Calculated properties

DFT (PBEsol) gives CoNiCu [Imm2] a volume of 10.7 Å³ per atom. PW91 gives AgCu2Sn [F-43m] a volume of 16.5 Å³ per atom.